DFT results

hexagonal NbMgB₄ [#191] (spin-orbit: if heavy) was studied in r²SCAN, where its Allen–Dynes logarithmic average frequency equals 38.6 meV, its clean-limit λ_L (r2SCAN, SOC-corrected where applicable) equals 46 nm, its ξ_clean (r²SCAN, incl. spin-orbit coupling correction, if any) equals 69 nm, its relative spread of the superconducting gap over the Fermi surface (r2SCAN, with any SOC correction) equals 152 % and its r2SCAN λ⟨ω²⟩ with spin-orbit correction where applied equals 1820 meV².